VCoAs [F-43m, No. 216]
functional: r²SCAN
largest atomic magnetic moment: 1.28 μ_B
saturation magnetisation μ_0M_s: 0.28 T
absolute DOS spin polarization at EF: 100 %

AgHgAl2SbTe3 [Pmm2, No. 25]
functional: HSE06 with spin-orbit coupling
Eg (HSE06+SOC): 0.65 eV
VBM spin splitting (HSE06): 4 meV
HSE06 linear spin-splitting constant α_VBM: 0.51 eV Å
Rashba-like share of the spin pattern at the top of the valence band (HSE06 hybrid functional): 71 %
fraction of the valence-band-edge spin texture along a single axis (HSE06): 95 %
HSE06 overall share of valence-band-edge spins along a single axis: 95 %

La2FeRhO6 [P2_1/c, No. 14]
functional: r²SCAN+U
density ρ: 7.17 g cm⁻³
formation energy with respect to competing phases: -2 meV per atom

Na2ZnSnO4 [I-4, No. 82]
functional: r²SCAN+rVV10
mean atomic volume: 14 Å³/atom

CaYMg2Sn2Bi2 [P4mm, No. 99]
functional: r²SCAN
ΔHf: -0.5 eV per atom

beryllium silicon nitride (BeSiN2) [P-4m2, No. 115], temperature: 300, grain: 2
functional: r²SCAN
c-axis κ_lat at 300 K from first-principles Boltzmann transport (r²SCAN): 173.10 W/(m·K)

Ti2MoSi2N6 [P-3m1, No. 164]
functional: r²SCAN
calculated band gap: 0.0 eV

SrHgSiS4 [Pnn2]
functional: r²SCAN+rVV10
remark: without LO-TO splitting
highest Γ-point phonon frequency: 568 1/cm